First-principles data

crystal & space group & system & functional & E$_{strain}$ [meV per atom] & uniaxial stress (tension positive) [GPa] \\
\hline
rhombohedral AgCNS & #160 & +0.5% axial strain in the [1$\bar{1}$00] direction & MACE-MPA-0 (machine-learned potential) & -0.548 & -0.158 \\